{"formula": "Cu2ZnSiTe4", "sg": "I-4", "xc": "r2SCAN with spin-orbit coupling", "valley splitting of the valence edge in r2SCAN [meV]": 0.000}